| crystal | symmetry | method | remark | formation energy [eV/atom] | observed |
|---|---|---|---|---|---|
| La3Rh2In3 | P-62m | SevenNet-0 (machine-learned potential) | - | -0.70 | - |
| ScPtGe | Pnma | LDA | doubtful: it includes the strain energy of another functional's geometry | -1.12 | - |
| Y2Ni2O5 | P4_2/m | r2SCAN+rVV10 | - | -2.67 | - |
| Cu4MnTe2Se2 | C2 | TM | doubtful: it includes the strain energy of another functional's geometry | -0.07 | - |
| BaPbZr2O6 | Imm2 | AM05 | doubtful: it includes the strain energy of another functional's geometry | -2.85 | - |
| GaAlCl4 | P2_1/c | SevenNet-l3i5 (machine-learned potential) | - | -1.34 | - |
| CuSbSe | P2_13 | LDA | doubtful: it includes the strain energy of another functional's geometry | -0.10 | - |
| monoclinic ZnMoO4 | - | r2SCAN | - | -1.98 | ZnMoO4 (P-1): formation enthalpy -1.9687 eV/atom |
| Be2SiGePSbAs2 | P1 | SOGGA11 | doubtful: it includes the strain energy of another functional's geometry | -0.15 | - |
| YLF (LiYF4) | - | r2SCAN+rVV10 | - | -4.11 | - |
| Hf2ZrNbN4 | P-6m2 | r2SCAN | - | -1.70 | - |
| Y6GaSn2 | P-62m | PBEsol | - | -0.59 | - |